Calculated properties

[r2SCAN meta-GGA] MgZn3S2SeTe (Pm): total (electronic + ionic) dielectric constant = 9.0
[DFT (PBEsol)] tetragonal ordered Al₀.₂Ga₀.₈N (No. 87): total (electronic + ionic) dielectric constant = 43.1
[r2SCAN meta-GGA] Na2LaScSeS3 (Pm), +2% biaxial strain in the (010) plane, other dimensions held: total (electronic + ionic) dielectric constant = 19.7
[DFT (PBEsol)] monoclinic SrOF (No. 12), on the lattice of CaOF: total (electronic + ionic) dielectric constant = 5.9
[DFT (PBEsol)] tetragonal K₂GeCl₆ (No. 87): total (electronic + ionic) dielectric constant = 7.7
[DFT (PBEsol)] BaCaPtO3 (C2/m) (remark: doubtful): total (electronic + ionic) dielectric constant = 18.5
[DFT (PBEsol)] tetragonal Sr₂H₂BrI (No. 99): total (electronic + ionic) dielectric constant = 9.2
[DFT (PBEsol)] BeAl2TeSe3 (P1): total (electronic + ionic) dielectric constant = 9.3
[DFT-LDA] hexagonal dilithium peroxide, +4.5% shear strain between [0001] and [11-20]: total (electronic + ionic) dielectric constant = 8.7
[r2SCAN meta-GGA] rhombohedral Cd₆SeTe₅ (No. 146) (remark: doubtful): total (electronic + ionic) dielectric constant = 10.4
[r2SCAN meta-GGA] cubic Cs₂AgAlCl₆ (No. 225): total (electronic + ionic) dielectric constant = 8.4
[DFT (PBEsol)] tetragonal Li₂BaTiO₄ (No. 121), +1.5% uniaxial strain along [001]: total (electronic + ionic) dielectric constant = 11.4
[SG4] cubic perovskite strontium metasilicate: total (electronic + ionic) dielectric constant = 19.2 [expt.: SrSiO3 (C2/c): static permittivity = 7 (approximate value)]
[DFT (PBEsol)] tetragonal KNaS (No. 129): total (electronic + ionic) dielectric constant = 6.6
[r2SCAN meta-GGA] rhombohedral LaAlF₆ (No. 148) (remark: doubtful: the cell's symmetry or starting geometry may have kept it from a lower structure): total (electronic + ionic) dielectric constant = 5.7
[DFT (PBEsol)] orthorhombic Cs₂PdSe₂ (No. 71), on the lattice of Cs2PdS2: total (electronic + ionic) dielectric constant = 9.4